DFT results

Task: estimate the PBEsol (partly with r²SCAN force constants) + T-matrix and Boltzmann transport result for F incorporated on the C sublattice in 4H-CSi (space group P6₃mc, no. 186) (4H polytype, hexagonal (h) C site, charge -1, F relaxed off the site, no free-carrier scattering, 1e20 defects/cm³) (remark: the same calculation in r2SCAN missed its lab check on dopants that give free carriers; from a small supercell, whose images affect the defect strongly).
Answer: mean phonon-defect scattering rate at 2 THz (mass perturbation only) 0.0051 ns⁻¹, mean phonon-defect scattering rate at 3 THz (mass perturbation only) 0.026 ns⁻¹, mean phonon-defect scattering rate at 4 THz (mass perturbation only) 0.088 ns⁻¹, mean phonon-defect scattering rate at 6 THz (mass perturbation only) 0.55 ns⁻¹, mean phonon-defect scattering rate at 8 THz (mass perturbation only) 3.2 ns⁻¹ and mean phonon-defect scattering rate at 12 THz (mass perturbation only) 2.3 ns⁻¹

Task: estimate the HSE06 (partly with r²SCAN force constants) + T-matrix and Boltzmann transport result for Hf incorporated on the Al sublattice in corundum (Al₂O₃) (charge +1, no free-carrier scattering, 1e20 defects/cm³) (remark: the same calculation in r2SCAN missed its lab check on dopants that give free carriers).
Answer: mean phonon-defect scattering rate at 2 THz (mass perturbation only) 4.0 ns⁻¹, mean phonon-defect scattering rate at 3 THz (mass perturbation only) 62 ns⁻¹, mean phonon-defect scattering rate at 4 THz (mass perturbation only) 550 ns⁻¹, mean phonon-defect scattering rate at 6 THz (mass perturbation only) 85 ns⁻¹, mean phonon-defect scattering rate at 8 THz (mass perturbation only) 69 ns⁻¹ and mean phonon-defect scattering rate at 12 THz (mass perturbation only) 42 ns⁻¹

Task: estimate the HSE06 (partly with r²SCAN force constants) + T-matrix and Boltzmann transport result for H incorporated on the O sublattice in zincite (OZn) (charge +1, no free-carrier scattering, 1e20 defects/cm³) (remark: the same calculation in r2SCAN missed its lab check on dopants that give free carriers; the longest shear waves are probably too slow; rough, as an atom is too loosely held to be harmonic).
Answer: mean phonon-defect scattering rate at 0.5 THz (mass perturbation only) 0.00055 ns⁻¹ and mean phonon-defect scattering rate at 1 THz (mass perturbation only) 0.0076 ns⁻¹

Q: What does HSE06 (partly with r²SCAN force constants) + T-matrix and Boltzmann transport give for Pt on C's site in C (space group Fd-3m) (charge -1, 3 unpaired electrons, no free-carrier scattering, 1e20 defects/cm³) (remark: the same calculation in r2SCAN missed its lab check on dopants that give free carriers; leaves out scattering by the defect's spin or reorientation; from a small supercell, whose images affect the defect strongly)?
A: The mean phonon-defect scattering rate at 4 THz (mass perturbation only) is 30 ns⁻¹, the mean phonon-defect scattering rate at 6 THz (mass perturbation only) is 1600 ns⁻¹, the mean phonon-defect scattering rate at 8 THz (mass perturbation only) is 230 ns⁻¹, the mean phonon-defect scattering rate at 12 THz (mass perturbation only) is 76 ns⁻¹, the mean phonon-defect scattering rate at 16 THz (mass perturbation only) is 55 ns⁻¹ and the mean phonon-defect scattering rate at 24 THz (mass perturbation only) is 75 ns⁻¹.

Task: estimate the PBEsol (partly with r²SCAN force constants) + T-matrix and Boltzmann transport result for As incorporated on the O sublattice in MgO (space group Fm3̄m, no. 225) (neutral, 1 unpaired electron, 1e20 defects/cm³) (remark: the same calculation in r2SCAN missed its lab check; leaves out scattering by the defect's spin or reorientation; sensitive to a small gap between the defect's levels).
Answer: mean phonon-defect scattering rate at 2 THz (mass perturbation only) 0.70 ns⁻¹, mean phonon-defect scattering rate at 3 THz (mass perturbation only) 5.0 ns⁻¹, mean phonon-defect scattering rate at 4 THz (mass perturbation only) 30 ns⁻¹, mean phonon-defect scattering rate at 6 THz (mass perturbation only) 160 ns⁻¹, mean phonon-defect scattering rate at 8 THz (mass perturbation only) 27 ns⁻¹ and mean phonon-defect scattering rate at 12 THz (mass perturbation only) 20 ns⁻¹

Q: What does PBEsol (partly with r²SCAN force constants) + T-matrix and Boltzmann transport give for F incorporated on the As sublattice in cubic AlAs (neutral, F relaxed off the site, like an interstitial beside a vacancy, 1e20 defects/cm³) (remark: the same calculation in r2SCAN missed its lab check)?
A: The mean phonon-defect scattering rate at 0.5 THz (mass perturbation only) is 0.011 ns⁻¹, the mean phonon-defect scattering rate at 1 THz (mass perturbation only) is 0.18 ns⁻¹, the mean phonon-defect scattering rate at 1.5 THz (mass perturbation only) is 0.97 ns⁻¹, the mean phonon-defect scattering rate at 2 THz (mass perturbation only) is 4.0 ns⁻¹, the mean phonon-defect scattering rate at 3 THz (mass perturbation only) is 34 ns⁻¹ and the mean phonon-defect scattering rate at 4 THz (mass perturbation only) is 81 ns⁻¹.

Q: What does PBEsol (partly with r²SCAN force constants) + T-matrix and Boltzmann transport give for Ta incorporated on the Ga sublattice in zinc-blende AsGa (neutral, 2 unpaired electrons, 1e20 defects/cm³) (remark: the same calculation in r2SCAN missed its lab check; leaves out scattering by the defect's spin or reorientation; from a small supercell, whose images affect the defect strongly)?
A: The mean phonon-defect scattering rate at 0.5 THz (mass perturbation only) is 0.038 ns⁻¹, the mean phonon-defect scattering rate at 1 THz (mass perturbation only) is 1.2 ns⁻¹, the mean phonon-defect scattering rate at 1.5 THz (mass perturbation only) is 34 ns⁻¹, the mean phonon-defect scattering rate at 2 THz (mass perturbation only) is 39 ns⁻¹, the mean phonon-defect scattering rate at 3 THz (mass perturbation only) is 21 ns⁻¹ and the mean phonon-defect scattering rate at 4 THz (mass perturbation only) is 12 ns⁻¹.

Q: What does r²SCAN + T-matrix and Boltzmann transport give for As incorporated on the Ga sublattice in β-Ga₂O₃ (octahedral Ga site, charge +2, no free-carrier scattering, 1e20 defects/cm³) (remark: this method missed its lab check on dopants that give free carriers; the longest shear waves are probably too slow)?
A: The mean phonon-defect scattering rate at 1 THz (mass perturbation only) is 0.00045 ns⁻¹.

Task: estimate the r²SCAN + T-matrix and Boltzmann transport result for substitutional Sb in diamond cubic Si (space group Fd3̄m, no. 227) (charge +1, no free-carrier scattering, 1e20 defects/cm³) (remark: this method missed its lab check on dopants that give free carriers).
Answer: mean phonon-defect scattering rate at 1 THz (mass perturbation only) 0.35 ns⁻¹, mean phonon-defect scattering rate at 1.5 THz (mass perturbation only) 2.4 ns⁻¹, mean phonon-defect scattering rate at 2 THz (mass perturbation only) 14 ns⁻¹, mean phonon-defect scattering rate at 3 THz (mass perturbation only) 320 ns⁻¹, mean phonon-defect scattering rate at 4 THz (mass perturbation only) 89 ns⁻¹ and mean phonon-defect scattering rate at 6 THz (mass perturbation only) 62 ns⁻¹

Q: What does HSE06 (partly with r²SCAN force constants) + T-matrix and Boltzmann transport give for Fe incorporated on the In sublattice in GaInO₄Zn (space group R3m, no. 160) (ordered model, neutral, 5 unpaired electrons, 1e20 defects/cm³) (remark: the same calculation in r2SCAN missed its lab check; leaves out scattering by the defect's spin or reorientation; the real, disordered material conducts heat much less well)?
A: The mean phonon-defect scattering rate at 0.5 THz (mass perturbation only) is 0.0037 ns⁻¹, the mean phonon-defect scattering rate at 1 THz (mass perturbation only) is 0.057 ns⁻¹, the mean phonon-defect scattering rate at 1.5 THz (mass perturbation only) is 0.30 ns⁻¹, the mean phonon-defect scattering rate at 2 THz (mass perturbation only) is 0.78 ns⁻¹, the mean phonon-defect scattering rate at 3 THz (mass perturbation only) is 10 ns⁻¹ and the mean phonon-defect scattering rate at 4 THz (mass perturbation only) is 13 ns⁻¹.

Q: What does r²SCAN + T-matrix and Boltzmann transport give for Si incorporated on the In sublattice in zinc-blende InP (charge +1, no free-carrier scattering, 1e20 defects/cm³) (remark: this method missed its lab check on dopants that give free carriers)?
A: The mean phonon-defect scattering rate at 0.5 THz (mass perturbation only) is 0.028 ns⁻¹, the mean phonon-defect scattering rate at 1 THz (mass perturbation only) is 0.51 ns⁻¹, the mean phonon-defect scattering rate at 1.5 THz (mass perturbation only) is 3.4 ns⁻¹, the mean phonon-defect scattering rate at 2 THz (mass perturbation only) is 16 ns⁻¹ and the mean phonon-defect scattering rate at 3 THz (mass perturbation only) is 89 ns⁻¹.

Task: estimate the r²SCAN + T-matrix and Boltzmann transport result for P incorporated on the N sublattice in zinc-blende BN (neutral, 1e20 defects/cm³) (remark: this method missed its lab check).
Answer: mean phonon-defect scattering rate at 3 THz (mass perturbation only) 0.043 ns⁻¹, mean phonon-defect scattering rate at 4 THz (mass perturbation only) 0.14 ns⁻¹, mean phonon-defect scattering rate at 6 THz (mass perturbation only) 0.89 ns⁻¹, mean phonon-defect scattering rate at 8 THz (mass perturbation only) 3.8 ns⁻¹, mean phonon-defect scattering rate at 12 THz (mass perturbation only) 49 ns⁻¹ and mean phonon-defect scattering rate at 16 THz (mass perturbation only) 75 ns⁻¹